* rutile TiO₂ (P4₂/mnm, No. 136), Mo dopant on a Ti site, charge 0, spin 1, about C2h symmetry, nucleus: Ti with 6 O at 1.93 to 1.98 Å, 3.58 Å from the atom with the most spin, mean of 2 alike: DD-PBE0 on HSE06 geometries (remark: hardly checked against measurements for such a metal) A_iso(⁴⁷Ti) -1.12 MHz, A_dip(⁴⁷Ti) (A∥ = A_iso + 2A_dip) -0.33 MHz